With r2SCAN, we obtain for hexagonal Ga₃RhY₃Ge₂ (No. 189) a wavelength (dip in reflectance) of 580 nm and a reflectance (dip in reflectance) of 50 %.
With r2SCAN, we obtain for rhombohedral HfSc₄N₄ (No. 166) a wavelength (dip in reflectance) of 440 nm and a reflectance (dip in reflectance) of 10 %.
Calculations on tetragonal ZnCu₃Ba₂Ge₄ (No. 115) with r2SCAN yield a wavelength (dip in reflectance) of 490 nm and a reflectance (dip in reflectance) of 35 %.
With r2SCAN, we obtain for tetragonal Zn₅CuNi₄ (No. 123) a wavelength (dip in reflectance) of 420 nm and a reflectance (dip in reflectance) of 35 %.
With r2SCAN, we obtain for orthorhombic RhNiCuS₄ (No. 74) a wavelength (dip in reflectance) of 740 nm and a reflectance (dip in reflectance) of 39 %.
Calculations on hexagonal Au₅Y (No. 189) with r2SCAN yield a wavelength (dip in reflectance) of 440 nm and a reflectance (dip in reflectance) of 37 %.
With r2SCAN, we obtain for orthorhombic GaIrRhSc (No. 47) a wavelength (dip in reflectance) of 630 nm and a reflectance (dip in reflectance) of 48 %.
With r2SCAN, we obtain for monoclinic Al₇Zn₂Ti₂ (No. 12) a wavelength (dip in reflectance) of 400 nm and a reflectance (dip in reflectance) of 52 %.